Computed values

Formula  Space group  Case  Theory  Volume [A^3/atom]
tetragonal B2NP  I-42d  -  LDA  8.3
rhombohedral KNa2Au3SbP  R3m  -1.6% (0001) biaxial strain  PBEsol  23.8
rhombohedral Pb3SnO6  R-3  -  MACE-MPA-0+D3(BJ) (machine-learned potential)  14.7
cubic MgMn4Sn  F-43m  -  PBEsol  13.0
orthorhombic KTlS3  Cmc2_1  -  r²SCAN+D4+SOC  26.3
ZnSnBi2  I-42d  +0.75% uniaxial strain along [001]  HSE06  34.9
Ca6HfSe5S3  Fmm2  -  r²SCAN+D3(BJ)  25.6
monoclinic Mo2WRu3Ni6  C2/m  -3.6% (001) biaxial strain  vdW-DF2  13.1
SnC3Si6  Cm  -  r2SCAN  15.2
tetragonal Ir4PdAuZn6  I4/mmm  +2% uniaxial strain parallel to [001]  vdW-DF3-opt2  14.0
TiSi  Cmcm  -  r2SCAN  14.8
AlB2N3  Imm2  at 2 GPa  BEEF-vdW  7.3